Simulation summary

- a free-standing (110) film of 6 cation layers cut from tetragonal (P42/nmc) HfO2, indexed on a 3.6 × 3.6 × 5.2 Å cell, 2×1 cell, bare, held to its symmetry: HSE06 on r²SCAN+rVV10 geometries (remark: not checked against measurements; keeps its phase only while its symmetry is held; the k-mesh can miss a band edge) electron affinity from the bulk CBM, averaged over both surfaces 2.80 eV
- freestanding (001)-oriented monoclinic ZrO$_{2}$ (P21/c) thin film with a thickness of 8 cation layers, H$_{2}$O coverage of 2 per 27 Å² on each side: one-shot HSE06 on r²SCAN+rVV10 orbitals and geometries (remark: not checked against measurements; sensitive to the arrangement of H; the k-mesh can miss a band edge) electron affinity from the bulk CBM, averaged over both surfaces 1.81 eV
- freestanding (010)-oriented monoclinic Hf$_{0.5}$Zr$_{0.5}$O$_{2}$ (P21/c) thin film with a thickness of 6 cation layers, alternating Hf/Zr layers, 1 substitution(s) of 2 Cl for one O per 27 Å² cell on each side: HSE06 on r²SCAN+rVV10 geometries (remark: not checked against measurements; the k-mesh can miss a band edge) electron affinity from the bulk band edge for the surface with the higher vacuum level 3.95 eV, EA (bulk band edge, lower-vacuum-level surface) 3.48 eV